Q: What does DFT-PBEsol give for non-polar orthorhombic (Pbcn) HfO2 with Sc on 6.25% of the cation sites and P on 6.25% of the cation sites (stress-free, one quasi-random Hf28Sc2P2O64 cell) (remark: not checked against measurements)?
A: The relative energy (polar Pca2_1 phase = 0) is 42.7 meV per formula unit.

Task: estimate the r²SCAN+rVV10 result for Si-Ce co-doped m-Hf<sub>0.5</sub>Zr<sub>0.5</sub>O<sub>2</sub> (P21/c), 3.12 cat% Si and 3.12 cat% Ce (fully relaxed, single Hf<sub>15</sub>Zr<sub>15</sub>SiCeO<sub>64</sub> SQS) (remark: not checked against measurements).
Answer: relative energy (polar Pca2_1 phase = 0) -25.8 meV per formula unit

Q: What does HSE06 on r²SCAN+rVV10 geometries give for the non-polar Pbcn phase of Hf<sub>0.5</sub>Zr<sub>0.5</sub>O<sub>2</sub> with 12.5% of the cations replaced by Sc and 6.25% by W (fully relaxed, single Hf<sub>13</sub>Zr<sub>13</sub>Sc<sub>4</sub>W<sub>2</sub>O<sub>64</sub> SQS) (remark: not checked against measurements)?
A: The relative energy (polar Pca2_1 phase = 0) is -18.3 meV per formula unit.

Q: What does DFT-r2SCAN give for non-polar orthorhombic (Pbcn) HfO2 with Y on 3.12% of the cation sites and P on 3.12% of the cation sites (stress-free, one quasi-random Hf30YPO64 cell) (remark: not checked against measurements)?
A: The relative energy (polar Pca2_1 phase = 0) is 26.9 meV per formula unit.